Calculated properties

| Compound | Symmetry | Case | Method | Result |
|---|---|---|---|---|
| Mn3Ni2Si | No. 227 | element: N | DFT-r2SCAN | mean binding energy of N in the voids 1.56 eV; swelling on filling with N 1.2 %; N atoms taken up per formula unit 0.5; energy above rivals once filled with N -8 meV per atom; size of the change of volume for each N atom added 1.8 Å³ |
| Mn3PdSi | P212121 | element: N | DFT-r2SCAN | mean binding energy of N in the voids 1.45 eV; swelling on filling with N 3.2 %; energy above rivals once filled with N 117 meV per atom; size of the change of volume for each N atom added 2.3 Å³ |